Calculated properties

crystal, space group, functional, remark, result
CsRb3S2, P-4m2, DFT (PBEsol), -, harmonic average of the effective mass of holes over crystal directions 2.087 m0; VRH shear modulus G 7.25 GPa; E_VRH 19.05 GPa; elastic stiffness c11 26.48 GPa; elastic stiffness c12 14.34 GPa
Mg2Hg2SeTe3, P-4m2, DFT (LDA), -, harmonic average of the effective mass of holes over crystal directions 0.182 m0
Cs3RbSr2Ca2As4, Fmm2, DFT (r2SCAN), -, "harmonic average of the effective mass of holes over crystal directions 0.985 m0; frequency of the highest optical mode at Γ in the computed cell 203.8 1/cm; energy of mixing ΔE_mix (reference states: Rb2SrCaAs2 and Cs2SrCaAs2, both in space group P-4m2) 1.731 meV/atom"
Na2LaBiS4, P2/m, DFT (r2SCAN), -, harmonic average of the effective mass of holes over crystal directions 0.585 m0
Mg2GeO4, P-3m1, r²SCAN+D3(BJ)-ATM, -, harmonic average of the effective mass of holes over crystal directions 8.749 m0
ZrGeO4, Cmmm, SG4, -, harmonic average of the effective mass of holes over crystal directions 1.708 m0; VRH shear modulus G 106.9 GPa; E_VRH 275.5 GPa; Poisson's ratio (Voigt–Reuss–Hill average) 0.289; v_L (polycrystal) 7.965 km s⁻¹
RhPTe, P2_13, DFT (LDA), -, harmonic average of the effective mass of holes over crystal directions 0.289 m0
calcium tin lead sulfide (CaSnPb3S5), Imm2, r²SCAN+rVV10, -, harmonic average of the effective mass of holes over crystal directions 0.233 m0
barium titanium oxide (Ba3Ti2O7), I4/mmm, optB86b-vdW+U, doubtful, harmonic average of the effective mass of holes over crystal directions 5.360 m0
B2NP, Pmc2_1, GAM, -, harmonic average of the effective mass of holes over crystal directions 0.314 m0; VRH shear modulus G 223.2 GPa; E_VRH 499.6 GPa; Poisson's ratio (Voigt–Reuss–Hill average) 0.119; Vickers hardness (empirical model) 33.71 GPa
Cs3TlF4, R3m, DFT (r2SCAN), -, harmonic average of the effective mass of holes over crystal directions 1.321 m0
Sr2In2O5, C2/m, DFT (r2SCAN), doubtful, harmonic average of the effective mass of holes over crystal directions 1.574 m0
CdBeSe2, I-42d, DFT (r2SCAN), -, harmonic average of the effective mass of holes over crystal directions 0.414 m0; VRH shear modulus G 29.63 GPa; E_VRH 77.08 GPa; elastic stiffness c11 97.14 GPa; elastic stiffness c12 52.46 GPa
sodium lithium strontium phosphide (Na2Li2SrP2), R-3m, DFT (LDA), -, harmonic average of the effective mass of holes over crystal directions 0.414 m0
silver strontium oxide (Ag2SrO2), C2/c, OFR2, doubtful, harmonic average of the effective mass of holes over crystal directions 0.516 m0
PbMg3SeTe3, Pmm2, DFT (PBEsol), -, harmonic average of the effective mass of holes over crystal directions 0.702 m0